## CuPt-ordered In₀.₅Al₀.₅P, In-site Ge, 1 in 7
GGA-PBE results
substitutional energy: 1.00 eV

## ordered TaW₀.₅Mo₀.₅S₄ (P1), S-site P (site 2 of 8), 1 in 16
MACE-MPA-0 (machine-learned potential) results
remark: doubtful: it includes the strain energy of another functional's geometry
substitutional energy: 1.52 eV

## WTaS₄ (P-6m2), S-site Sb (next to 3 W), 1 in 16
SevenNet-0 (machine-learned potential) results
remark: doubtful: it includes the strain energy of another functional's geometry
substitutional energy: 1.16 eV

## Ag₃ClBr₂ (P-3m1), Ag-site Zn (next to 3 Br and 3 Cl), 1 in 12
r²SCAN results
substitutional energy: 0.65 eV

## SnZnO₃ (R32), Sn-site Bi, 1 in 8
PET-OMat-S+D3(BJ) (machine-learned potential) results
substitutional energy: 2.50 eV

## GaAlN2 (Pmc21), Zn substituting for Al, 1 in 8
SevenNet-0 (machine-learned potential) results
substitutional energy: 3.62 eV

## alpha-AgGaO2 (R-3m), N substituting for O, 1 in 14
LDA results
remark: doubtful: it includes the strain energy of another functional's geometry
substitutional energy: 4.04 eV

## ordered In₀.₇₅Ga₀.₂₅Te₀.₂₅Se₀.₇₅ (P3m1), Ga-site Al, 1 in 4
PBE+D3(BJ) results
remark: doubtful
substitutional energy: -0.19 eV

## nitratine (NaNO3) (R-3c), Zn substituting for Na, 1 in 8
r²SCAN results
substitutional energy: 3.09 eV

## ordered ScAuSn₀.₅Ge₀.₅ (P-4m2), Sc-site Mg (site 2 of 2), 1 in 8
MACE-MPA-0 (machine-learned potential) results
substitutional energy: 1.18 eV

## ordered AlP₀.₅As₀.₅ (Cm), Al-site Zn (next to 1 As and 3 P), under -3.6% of biaxial strain in the (11-20) plane ({110} on the underlying cubic axes), 1 in 18
GGA-PBEsol results
substitutional energy: 1.26 eV

## AlIn₂AsSb₂ (P3m1), In-site Ge (next to 1 As and 3 Sb), under +2% of biaxial strain in the (0001) plane (on the ordered crystal's own axes), 1 in 8
PET-OMat-S (machine-learned potential) results
substitutional energy: 0.51 eV

## hexagonal diamond Sn, substitutional As impurity, 1 in 36
LDA results
remark: doubtful: it includes the strain energy of another functional's geometry
substitutional energy: 0.49 eV

## ordered Cd₀.₇₅Zn₀.₂₅Se₀.₂₅Te₀.₇₅ (R3m), Cd-site Cu (site 3 of 3), 1 in 12
GGA-PBEsol results
remark: doubtful: it includes the strain energy of another functional's geometry
substitutional energy: 1.22 eV

## Nb₃HfC₄ (R-3m), Hf-site Y, 1 in 4
GGA-PBE results
substitutional energy: 1.56 eV

## ordered W₀.₅Mo₀.₅N (Pmm2), Mo-site Nb, 1 in 8
GGA-PBEsol results
substitutional energy: -1.75 eV

## ordered Hf₀.₂₅Zr₀.₇₅O₂ (Amm2), Zr-site Nb (site 1 of 2), 1 in 6
SevenNet-l3i5+D3(BJ) (machine-learned potential) results
substitutional energy: 3.20 eV

## InGa2SbAs2 (P3m1), Zn substituting for Ga (next to 1 As and 3 Sb), 1 in 8
LDA results
remark: doubtful
substitutional energy: 0.35 eV

## CoNiSi4 (R-3m), Zn substituting for Si (4-fold site), 1 in 16
PET-OMAD-S (machine-learned potential) results
substitutional energy: 0.56 eV

## GaHf₂Sb₃ (P-4m2), Ga-site Ge, 1 in 4
PET-MAD-S 1.6 (machine-learned potential) results
substitutional energy: 0.15 eV

## AlInS₃ (R32), In-site Ge, 1 in 6
PBE+D3(BJ) results
remark: doubtful: it includes the strain energy of another functional's geometry
substitutional energy: 1.21 eV

## ZnSe₂O₅ (Pbcn), O-site Cl (site 1 of 3), 1 in 20
PBE+D3(BJ) results
remark: doubtful: it includes the strain energy of another functional's geometry
substitutional energy: 2.73 eV

## Hf2Mn (Fd-3m), Co substituting for Mn, 1 in 8
SevenNet-l3i5 (machine-learned potential) results
substitutional energy: -0.27 eV

## SnMgAs₂ (R3m), As-site C (next to 3 Mg and 1 Sn), 1 in 14
GGA-PBEsol results
substitutional energy: 2.60 eV